First-principles data

| Formula | Symmetry | System | Method | Remark | Result |
|---|---|---|---|---|---|
| an adatom of O on free-standing monolayer WS2 (2H) under 4% biaxial tension | - | - | rev-vdW-DF2 | not checked against measurements | formation energy when neutral (from O2 gas) -0.52 eV |
| O-covered Ir(111) (0.25 ML, fcc sites, 2×2) | - | N atom (bonded to 2 C and Si; one of 2 alike) of intact adsorbed SiMe2(NMe2)2, coverage 0.98 per nm² | r2SCAN ΔSCF on r2SCAN+rVV10 geometries | its lab check passed, but had no case like this | core-level N 1s binding energy (from the Fermi level, calibrated to one measured line) 398.22 eV |
| Cu(111) (clean) vs. a-SiO2 (4.1 OH nm⁻²) | - | initial uptake of tetrakis(tert-butoxo)hafnium after the inhibitor trimethoxy(propyl)silane (100 Pa; a layer with a one-molecule gap in each cell wherever it stays), precursor at 10 Pa | transition-state theory on optB88-vdW//r2SCAN+rVV10 (no better than guessing on published processes) | r2SCAN+rVV10 missed its lab check on sticking probabilities; first steps on ideal surfaces, not a film's selectivity; one patch of a glass that a learned potential made; the limits are for a further step that takes 1 s or no time; the slab has a lower form; this approach missed its lab check on selectivity | lower limit of log10 of the uptake rate on Cu(111) over that on SiO2 (250 °C) 11.5; lower limit of log10 of the uptake rate on Cu(111) over that on SiO2 (350 °C) 8.6; upper limit of log10 of the uptake rate on Cu(111) over that on SiO2 (250 °C) 14.5; upper limit of log10 of the uptake rate on Cu(111) over that on SiO2 (350 °C) 13.0 |
| cubic In2O3 | - | complex of nitrogen on the oxygen site and silicon on the indium site, charge +1, spin 1/2, on the In site with 6 O at a mean 2.19 Å, about C1 symmetry, nucleus: N with 3 In at 2.08 to 2.14 Å, part of the defect and with the most spin | PBEsol on HSE06 geometries | this charge is never the stable one | isotropic ¹⁴N hyperfine coupling a 24.6 MHz; axial ¹⁴N hyperfine coupling b (A∥ = a + 2b) 37.0 MHz; quadrupole coupling eQVzz/h of ¹⁴N 3.80 MHz; net spin on the atom (in its Voronoi cell) 0.841 electrons |
| a-InGaZnO4 (cooling rate 3 K/ps) | - | Ga atom (bonded to 4 O; 3.85 Å from the defect) at an O vacancy (charge 0; the missing O was bonded to 2 In and 1 Zn; nearest metals Zn at 1.6 Å, In at 1.9 Å, In at 1.9 Å, Ga at 3.3 Å and Zn at 3.6 Å) | r2SCAN | not checked against measurements; a learned potential made the glass; with the core hole its sign may differ | initial-state Ga 1s binding-energy shift (relative to its element's mean in the defect-free film) 0.27 eV; initial-state Ga 1s binding-energy shift (relative to the same atom without the defect) 0.04 eV |
| amorphous 1:3:2 indium-gallium-zinc oxide | - | In atom (bonded to 6 O at 2.13 to 2.24 Å), defect-free, quenched sample 4 | r2SCAN | such values missed their lab check, which had only other elements; a learned potential made the glass; the sign means little, as η is near 1 | quadrupole coupling C_Q of ¹¹⁵In 144 MHz; field-gradient asymmetry η 0.90 |
| RuAl | Pm-3m | interstitial S | PBEsol | not checked against measurements; may not be converged with the cell's size | formation energy relative to that of S's most stable site (extreme Ru-rich limit, where a native defect costs no energy) 3.24 eV; formation energy relative to that of S's most stable site (extreme Al-rich limit, where a native defect costs no energy) 2.11 eV; formation energy relative to that of S's most stable site (chemical potentials midway between their two extremes) 2.68 eV |
| HfO2/Si(001) interface | - | O atom (bonded to 1 H at 0.96 Å and 3 Hf at 2.13 to 2.64 Å; bonded to the added H; 2.9 Å into the amorphous HfO2 from the interface) at interstitial H (charge +1; 2.2 Å into the amorphous HfO2 from the interface) in a stack | HSE06 ΔSCF | atoms' shifts narrowly missed their lab check; one small model of the interface | core-level O 1s binding-energy shift (relative to the same atom without the defect) 2.52 eV |
| the aqueous conversion of [Ru(C6H15NO3)(H2O)3]³⁺ (octahedral, doublet, ligand bound by 2 alcohol OH and 1 amine N, protonated at alcohol O and coordinated alcohol O ×2) to [Ru(C6H15NO3)(H2O)4]³⁺ (octahedral, doublet, ligand bound by 1 alcohol OH and 1 amine N, protonated at alcohol O ×2 and coordinated alcohol O) | - | balanced by liquid water; ligand, in any protonation state: triethanolamine | ωB97M-V/SMD//B3LYP-D4 with no outer waters | not checked against measurements | standard Gibbs energy change at 25 °C 24.9 kJ/mol |
| TiAl | P4/mmm | unsupported 0.42-nm-thick nanosheet with (110) faces, made, indices of the four-atom cell, 3 atomic layers, both faces Al-terminated | RPBE on rescaled r2SCAN geometries | not checked against measurements | excess energy over the bulk crystal (0 K, surplus atoms referred to Al metal) 0.558 eV/atom; excess energy per nominal surface area (0 K, surplus atoms referred to Al metal) 1.15 J/m² |
| an isolated pair of neutral V and Mn atoms | - | lowest electronic state found | scalar-relativistic r2SCAN | - | highest occupied orbital energy (0.2 Å apart) -2.97 eV; highest occupied orbital energy (0.25 Å apart) -5.69 eV; highest occupied orbital energy (0.3 Å apart) -5.73 eV; highest occupied orbital energy (0.35 Å apart) -5.32 eV; highest occupied orbital energy (0.4 Å apart) -4.95 eV; highest occupied orbital energy (0.45 Å apart) -4.90 eV |
| alpha-Al | - | diffusion of the Zr_Al-V_Al complex, path: the lowest for long-range travel | RPBE | the same calculation in PBEsol missed its lab check | migration volume (positive if pressure raises the barrier) -0.8 Å³; slope of the migration barrier with tensile biaxial strain in the (111) plane (minimum over orientations) -7 meV/%; slope of the migration barrier with tensile biaxial strain in the (111) plane (maximum over orientations) 15 meV/%; slope of the migration barrier with tensile strain under uniaxial stress along [100] (minimum over orientations) -83 meV/%; slope of the migration barrier with tensile strain under uniaxial stress along [100] (maximum over orientations) 43 meV/% |
| an isolated pair of neutral H and Ir atoms | - | lowest electronic state found, classical scattering by the repulsive part of the potential, by centre-of-mass energy | scalar-relativistic MP2 | not checked against measurements | momentum-transfer cross section (at 100 eV) 1.16 Å²; momentum-transfer cross section (at 300 eV) 0.589 Å²; momentum-transfer cross section (at 1000 eV) 0.231 Å²; momentum-transfer cross section (at 3000 eV) 0.0853 Å² |
| hydroxylated hexagonal La2O3(0001) (10.0 OH nm⁻²) | - | reaction O-Hf(NMe2)3* + H2O → O-Hf(NMe2)2(OH)* + HNMe2 (co-reactant's ligand exchange; following O-H* + Hf(NMe2)4 → O-Hf(NMe2)3* + HNMe2; the grafted Hf is bonded to one O and two OH of the surface), 1.20 nm² cell | HSE06-D3(BJ)//r2SCAN+rVV10 | r2SCAN+rVV10 missed its lab check on barriers; a higher saddle may lie on the way; the saddle covers only a later part of the step | activation barrier (from the start of the path) 0.68 eV; transition-state energy (relative to the separated reactants) -0.67 eV; reverse barrier (from the adsorbed products) -0.01 eV; overall barrier (largest rise from any state to a later one, desorption included) 0.72 eV |
| butanal adsorbed on amorphous Si3N4 with 4.3 NH2 and 4.3 NH per nm² | - | coverage 0.86 per nm², intact | r2SCAN+rVV10 | one small patch, and a learned potential made the glass; the surface is metastable, as it has a lower form; at best metastable, as a reacted form is lower in r2SCAN+rVV10 | shortest bond from adsorbate O to surface Si 1.76 Å; shortest bond from adsorbate C to surface N 1.53 Å; largest change in C-O bond length on adsorption 0.186 Å; largest change in C-C bond length on adsorption 0.019 Å; largest change in C-H bond length on adsorption -0.015 Å |
| SiH3OC(CH3)(CHC(CH3)(O))(ads) → acac(ads) + SiH3(ads) on NiSi(111) (Ni/Si-terminated) | - | acac: acetylacetonate | harmonic transition-state theory on rev-vdW-DF2 | this method missed its lab check on barriers; a lower, chelated state may have been missed | log10 of the forward rate constant in s⁻¹ (200 °C) 9.3; log10 of the forward rate constant in s⁻¹ (300 °C) 9.8; log10 of the forward rate constant in s⁻¹ (400 °C) 10.1 |